DFT results

compound, case, functional, remark, activation energy relative to the separately adsorbed reactants [eV]
reaction Ru(dmbd)(CO)3* + O* → Ru(CH3C(CH2)C(CH2)CH2)(CO)3* + OH* on Ru(10-15), "dmbd: 2,3-dimethylbutadiene", rev-vdW-DF2, "this method missed its lab check; the barrier may be too low, as DFT didn't follow the whole path; a much lower path may exist", 2.26